Simulation summary

When substitutional nickel on the palladium site (Ni_Pd) (6-fold site) in monoclinic Pd₇ZnAs₂Te₂ (space group C2/m, no. 12) (substitution level 1/28) is calculated with GGA-PBEsol, the DOS within ~0.4 eV of EF is 0.445 states/eV per atom.
We ran GFN1-xTB (tight binding) on trigonal Ge₃Si₂C (space group P3m1, no. 156) and found that its DOS within ~0.4 eV of EF is 0.122 states/eV per atom.
We ran GGA-PBEsol on hexagonal Y₂NiGe₃ (space group P6/mmm, no. 191) and found that its DOS within ~0.4 eV of EF is 0.382 states/eV per atom.
We ran rMS-RPBEl on a neutral strontium-on-tin antisite (Sr_Sn) in trigonal Sr₂Zn₆Sn₃ (space group P31m, no. 157) (periodic cell with 33 atoms) and found that its DOS within ~0.4 eV of EF is 0.275 states/eV per atom.
When a neutral germanium-site vacancy (V_Ge) (site 2 of 4) in monoclinic RhPd₃Ge₄ (space group Pm, no. 6) (periodic cell with 32 atoms) is calculated with r2SCAN meta-GGA, the DOS within ~0.4 eV of EF is 0.332 states/eV per atom.
We ran r2SCAN+D3(BJ) on a neutral S-on-Hf antisite in HfZrS3Te (space group P-3m1) (36-atom cell) and found that its DOS within ~0.4 eV of EF is 0.270 states/eV per atom.
When substitutional gold on the platinum site (Au_Pt) (site 1 of 4) in tetragonal RuPt₉Pd₂ (space group P4/mmm, no. 123) (substitution level 1/18) is calculated with r2SCAN+D3(BJ)+SOC, the DOS within ~0.4 eV of EF is 1.264 states/eV per atom.
When neutral interstitial germanium (Geᵢ) in monoclinic LaYRh₂Ge₄ (space group C2/m, no. 12) (periodic cell with 32 atoms) is calculated with HSE06 hybrid DFT, the DOS within ~0.4 eV of EF is 0.255 states/eV per atom.
We ran r2SCAN+SOC on neutral interstitial boron (Bᵢ) in hexagonal Sc₂HfB₆ (space group P6/mmm, no. 191) (periodic cell with 27 atoms) and found that its DOS within ~0.4 eV of EF is 0.174 states/eV per atom.
We ran HSE06 hybrid DFT on C substituting for N (next to 3 Hf, 2 N and 3 Ti) in HfZrTiN3 (space group P-6m2) (1 in 24) and found that its DOS within ~0.4 eV of EF is 0.215 states/eV per atom.
When substitutional tin on the arsenic site (Sn_As) in tetragonal Cu₃AsS₄ (substitution level 1/4) is calculated with DFT-LDA, the DOS within ~0.4 eV of EF is 0.334 states/eV per atom.
When substitutional hafnium on the zirconium site (Hf_Zr) in tetragonal ZrPdAg (space group P4/nmm, no. 129) (substitution level 1/8) is calculated with r2SCAN meta-GGA, the DOS within ~0.4 eV of EF is 0.595 states/eV per atom.